Q: What does PBEsol give for P4Si3 (space group P-43m) (at the lattice parameters of Si3As4)?
A: The bulk modulus is 41 GPa.

Task: estimate the PBEsol result for HfTi3Co2Au2 (space group Cm) (at 5 GPa).
Answer: density of states within about 0.4 eV of the Fermi level 0.865 states/eV per atom

Q: What does PBEsol give for AuCo3N (space group P-4m2) (remark: not the ground state)?
A: The largest spin moment on one atom is 1.248 μB.

Q: What does HSE06 give for BaFGaMg2O4 (space group I4/mcm)?
A: The density is 5.295 g/cm³, the mean distance to the nearest neighbour is 2.054 Å, the lattice constant a is 6.301 Å, the lattice constant c is 10.70 Å and the mean distance from the Mg site to its 8 nearest neighbours is 2.331 Å.